La₃SbTe₂ (No. 164)
functional: r2SCAN+rVV10
absorption of a small sphere in water (400 to 700 nm): 12 μm²/μm³
absorption of a small sphere in water (700 to 1350 nm): 19 μm²/μm³